AsF4Rb (P2_1, #4)
functional: r2SCAN
electrons per atom (filled shells, F 2p): 5.6
band centre from the valence band top (filled shells, F 2p): -3.08 eV

Mn4O9Ta2 (P-3c1, #165)
functional: r²SCAN+U
electrons per atom (filled shells, Mn 3d): 5.2
band centre from the valence band top (filled shells, Mn 3d): -2.35 eV
electrons per atom (filled shells, Ta 5d): 2.4
band centre from the valence band top (filled shells, Ta 5d): -4.98 eV
electrons per atom (filled shells, O 2p): 5.1
band centre from the valence band top (filled shells, O 2p): -3.78 eV

Ag2AuS4Si (I-42m, #121)
functional: r2SCAN
electrons per atom (filled shells, Ag 4d): 9.8
band centre from the Fermi level (filled shells, Ag 4d): -3.39 eV
electrons per atom (filled shells, Au 5d): 9.6
band centre from the Fermi level (filled shells, Au 5d): -3.46 eV
electrons per atom (filled shells, Si 3p): 2.2
electrons per atom (filled shells, S 3p): 4.7

EuPd2Sn2 (P4/nmm)
functional: r2SCAN
electrons per atom (filled shells, Sn 5s): 1.3
band centre from the Fermi level (filled shells, Sn 5s): -7.67 eV
electrons per atom (filled shells, Sn 5p): 2.7
band centre from the Fermi level (filled shells, Sn 5p): -2.90 eV

C12H16INO2S (P2_1, #4)
functional: r²SCAN+rVV10
electrons per atom (filled shells, C 2p): 2.9
band centre from the valence band top (filled shells, C 2p): -4.36 eV
electrons per atom (filled shells, H 1s): 0.7
band centre from the valence band top (filled shells, H 1s): -4.93 eV
electrons per atom (filled shells, O 2p): 4.8
band centre from the valence band top (filled shells, O 2p): -3.16 eV

AgIn5Ti6 (Cmmm, #65)
functional: r2SCAN
electrons per atom (filled shells, Ti 3d): 2.9
band centre from the Fermi level (filled shells, Ti 3d): -1.69 eV
electrons per atom (filled shells, Ag 4d): 9.7
band centre from the Fermi level (filled shells, Ag 4d): -5.34 eV
electrons per atom (filled shells, In 5s): 1.1
band centre from the Fermi level (filled shells, In 5s): -6.43 eV

AgFSeSr (P4/nmm, #129)
functional: r2SCAN
electrons per atom (filled shells, Ag 4d): 9.9
band centre from the valence band top (filled shells, Ag 4d): -3.60 eV
electrons per atom (filled shells, Se 4p): 5.1
band centre from the valence band top (filled shells, Se 4p): -2.19 eV
electrons per atom (filled shells, F 2p): 5.8
band centre from the valence band top (filled shells, F 2p): -5.28 eV

CuScZr2 (P4mm, #99)
functional: r2SCAN
electrons per atom (filled shells, Sc 3d): 1.9
band centre from the Fermi level (filled shells, Sc 3d): -1.38 eV
electrons per atom (filled shells, Zr 4d): 3.2
band centre from the Fermi level (filled shells, Zr 4d): -1.41 eV
electrons per atom (filled shells, Cu 3d): 9.7
band centre from the Fermi level (filled shells, Cu 3d): -3.37 eV

AuCsORb2 (P4/mmm, #123)
functional: r²SCAN+rVV10
electrons per atom (filled shells, O 2p): 5.4
band centre from the Fermi level (filled shells, O 2p): -0.80 eV

Zr (P6_3/mmc, #194)
functional: r2SCAN
electrons per atom (filled shells, Zr 4d): 3.1
band centre from the Fermi level (filled shells, Zr 4d): -1.43 eV

FeCH3PO3·H2O (P21)
functional: r²SCAN+rVV10
electrons per atom (filled shells, P 3p): 1.2
band centre from the valence band top (filled shells, P 3p): -8.09 eV
electrons per atom (filled shells, O 2p): 5.1
band centre from the valence band top (filled shells, O 2p): -6.29 eV

C4CaO4 (I4_1/amd, #141)
functional: r2SCAN
electrons per atom (filled shells, C 2p): 2.3
band centre from the valence band top (filled shells, C 2p): -4.40 eV
electrons per atom (filled shells, O 2p): 4.8
band centre from the valence band top (filled shells, O 2p): -2.53 eV

C10H14B2Cl4N2O4Pd (P-1)
functional: r²SCAN+rVV10
electrons per atom (filled shells, B 2p): 1.3
band centre from the valence band top (filled shells, B 2p): -5.50 eV
electrons per atom (filled shells, C 2p): 2.8
band centre from the valence band top (filled shells, C 2p): -5.52 eV
electrons per atom (filled shells, O 2p): 4.9
band centre from the valence band top (filled shells, O 2p): -4.56 eV

LaRhPd2Al4 (R-3m)
functional: r2SCAN
electrons per atom (filled shells, La 5d): 2.1
band centre from the Fermi level (filled shells, La 5d): -1.62 eV
electrons per atom (filled shells, La 4f): 0.1
band centre from the Fermi level (filled shells, La 4f): -1.04 eV
electrons per atom (filled shells, Rh 4d): 8.5
band centre from the Fermi level (filled shells, Rh 4d): -3.32 eV

CaGa2RhZn (I-4m2, #119)
functional: r2SCAN
electrons per atom (filled shells, Rh 4d): 8.5
band centre from the Fermi level (filled shells, Rh 4d): -2.36 eV
electrons per atom (filled shells, Zn 3d): 9.9
band centre from the Fermi level (filled shells, Zn 3d): -7.62 eV
electrons per atom (filled shells, Ga 4s): 1.3
band centre from the Fermi level (filled shells, Ga 4s): -6.83 eV

Cu2InCrO4 (P-3m1)
functional: r²SCAN+U
electrons per atom (filled shells, Cr 3d): 4.1
band centre from the valence band top (filled shells, Cr 3d): -2.96 eV
electrons per atom (filled shells, O 2p): 5.0
band centre from the valence band top (filled shells, O 2p): -4.64 eV